Calculated properties

With r2SCAN+rVV10, we obtain for a P4mm PbTiO3(001) ferroelectric capacitor with RuO2-terminated SrRuO3(001) top and bottom electrodes in short circuit (21 cation planes thick, ending in PbO, cubic perovskite SrRuO3 strained to fit the film, abrupt single-domain model, planes counted from the interface that the polarization points away from) (remark: not checked against measurements) an out-of-plane polar cation–anion displacement in cation layer 19 of 0.35 Å, an out-of-plane polar cation–anion displacement in cation layer 20 of 0.26 Å and an out-of-plane polar cation–anion displacement in cation layer 21 of 0.34 Å. With r2SCAN+rVV10, we obtain for a P4mm BaTiO3(001) ferroelectric capacitor with RuO2-terminated SrRuO3(001) top and bottom electrodes in short circuit (25 cation planes thick, ending in BaO, cubic perovskite SrRuO3 strained to fit the film, abrupt single-domain model, planes counted from the interface that the polarization points away from) (remark: not checked against measurements) an out-of-plane polar cation–anion displacement in cation layer 19 of 0.09 Å, an out-of-plane polar cation–anion displacement in cation layer 20 of 0.11 Å, an out-of-plane polar cation–anion displacement in cation layer 21 of 0.09 Å, an out-of-plane polar cation–anion displacement in cation layer 22 of 0.11 Å, an out-of-plane polar cation–anion displacement in cation layer 23 of 0.09 Å and an out-of-plane polar cation–anion displacement in cation layer 24 of 0.09 Å.